Calculated properties

With PBEsol at r²SCAN's lattice, we obtain for O substituting for P in InP (defect charge 0, local symmetry Td) (remark: may depend on the cell's size and k-points) an interatomic distance d_O–In from the defect O, averaged over 4 adjacent In atoms of 2.322 angstrom.